DFT results

CuZn₂AlTe₄ (I4̄2m, no. 121) was studied in PBEsol, with HSE06's band energies, where its weighted electron mobility equals 59 cm²/(V s) and its electron mobility along c, where the crystal is tetragonal, trigonal or hexagonal equals 1200 cm²/(V s).